Simulation summary

1. dehydrated amorphous SiO2 with strained, exposed Si sites and 1.4 free OH/nm², O atom (in CHO2; bonded to C; accepting an H bond from O) of reacted HCOOH (split into CHO2 (on Si) and H (on O)), coverage 0.69 per nm²: HSE06 ΔSCF on r2SCAN+rVV10 geometries (remark: its lab check passed, but had no case like this; one small patch, and a learned potential made the glass; the surface is metastable, as it has a lower form; other products may be lower) core-level O 1s binding energy (from the vacuum level of the adsorbate-free surface, calibrated to one measured line) 538.79 eV, core-level O 1s binding-energy shift (relative to the substrate's own line) 0.63 eV